DFT results

6H-SrMnO₃ (P6₃/mmc, #194) / r²SCAN / energy of formation: -2.62 eV/atom
NiPt₂Te₂ (Ibam, #72) / r2SCAN+rVV10 / energy of formation: -0.15 eV/atom
SrSbF₅ (Pbcm, #57) / r²SCAN / energy of formation: -3.27 eV/atom
Na₃₂Mn₇NbO₃₂ (P1, #1) / r2SCAN+U / energy of formation: -1.80 eV/atom
Ca3Nb2O8 (I41/a) / HSE06 / energy of formation: -3.03 eV/atom
Hf₅N₂ (C2/c, #15) / r²SCAN / energy of formation: -1.16 eV/atom
Y₄CdS₂ (Cmcm, #63) / PBEsol / energy of formation: -1.36 eV/atom
La₂Hf₃O₉ (C2/m, #12) / r2SCAN+rVV10 / energy of formation: -3.79 eV/atom
Li₃CoFe₂O₆ (C2/m, #12) / r²SCAN / energy of formation: -1.82 eV/atom
Sc2VC2 (C2/c) / r²SCAN / energy of formation: -0.65 eV/atom
Y₂Fe₃Al (R3̄m, #166) / r²SCAN / energy of formation: -0.12 eV/atom
ordered In₂Sn₀.₁₂₅Ge₀.₈₇₅Te₄ (I4̄, #82) / HSEsol / energy of formation: -0.22 eV/atom
Y₄Al₂O (I4/mmm, #139) / r2SCAN+rVV10 / energy of formation: -1.14 eV/atom
Th2Mn12P7 (P-6) / r2SCAN+rVV10 / energy of formation: -0.74 eV/atom
CaZn₂F₆ (Pnma, #62) / r²SCAN / energy of formation: -3.13 eV/atom
CuCd6 (Cmcm) / r²SCAN / energy of formation: 0.01 eV/atom